Simulation summary

crystal; case; theory; result
wurtzite AlN; defect pair of aluminum-site magnesium and aluminum-site beryllium, charge -1, spin 1/2, about Cs symmetry, nucleus: Be with 4 N at 1.79 to 1.85 Å, part of the defect, 1.83 Å from the atom with the most spin; hybrid DFT (HSE06); "isotropic hyperfine coupling constant for ⁹Be 4.55 MHz; ⁹Be anisotropic hyperfine parameter b (A∥ = a + 2b) -0.89 MHz; e²qQ/h (⁹Be) 0.45 MHz; η 0.56; atomic spin population (Voronoi partitioning) -0.005 electrons; net s-electron spin within the atom's projector augmented-wave sphere -0.003 electrons"
monoclinic Ga2O3; defect pair of gallium-site hafnium and gallium-site beryllium, charge +1, spin 1/2, on the Ga site with 4 O at a mean 1.84 Å and the Ga site with 6 O at a mean 2.00 Å, about C1 symmetry, nucleus: Be with 4 O at 1.60 to 1.87 Å, part of the defect, 1.87 Å from the atom with the most spin; r2SCAN on HSE06 geometries; "isotropic hyperfine coupling constant for ⁹Be 3.31 MHz; ⁹Be anisotropic hyperfine parameter b (A∥ = a + 2b) -1.04 MHz; e²qQ/h (⁹Be) 0.90 MHz; atomic spin population (Voronoi partitioning) -0.009 electrons"
4H-SiC; defect pair of silicon-site vanadium and silicon-site beryllium, 4H polytype, charge 0, spin 1/2, on the hexagonal site of Si and the quasi-cubic site of Si, about C1 symmetry, nucleus: Be with 3 C at 1.81 to 1.89 Å, part of the defect, 2.26 Å from the atom with the most spin; r2SCAN on HSE06 geometries; "isotropic hyperfine coupling constant for ⁹Be 4.78 MHz; ⁹Be anisotropic hyperfine parameter b (A∥ = a + 2b) -1.47 MHz; e²qQ/h (⁹Be) 1.42 MHz; atomic spin population (Voronoi partitioning) 0.054 electrons"